Simulation summary

Calculations on a single Ag adatom on Cu(110) under 1.5% of biaxial compression with r²SCAN+rVV10 (remark: this method missed its lab check on metal adatoms) yield an E_ads (vs. isolated atom, negative = bound) of -3.028 eV.